Calculated properties

LAK gives Co2V2Se3S3 in Pm an average DOS within approximately ±0.2 eV of the Fermi level of 0.416 states/eV per atom.
HSE gives hexagonal ZnCsP in P-6m2 (-2.4% strain applied along the [1-100] axis) a calculated energy gap of 1.33 eV.
r²SCAN predicts that cubic CdSn3S4 in P-43m has a direction-averaged hole mass mh (harmonic mean) of 0.632 m_0 and a median energy of optical transitions of 4.134 eV.
HSE predicts that orthorhombic Sn3TiO8 in Immm ((001)-plane biaxial strain: +1%) has a longest Ti bond length in the first coordination shell of 2.021 Å and a lattice strain Δd/d0 of the (001) planes of -0.390 %.